First-principles data

## InGaZnO4 (amorphous), Ga atom (neighbours O at 1.91, 1.93, 2.05, 2.07 and 2.13 Å; H at 1.62 Å; nearest metal In at 2.97 Å; 1.62 Å from the defect) at an O vacancy holding one H (charge -1; as H on metal; the missing O was bonded to 3 In and 1 Ga; nearest metals In at 1.6 Å, In at 1.8 Å, In at 2.2 Å, Zn at 3.5 Å and Ga at 3.6 Å)
r2SCAN results
remark: such values missed their lab check; a learned potential made the glass; metals trap two of the electrons, and in HSE06 such forms are almost never as stable as charge +1; the sign means little, as η is near 1
⁷¹Ga quadrupole coupling C_Q (eQV_zz/h): 19.2 MHz
EFG tensor asymmetry: 0.97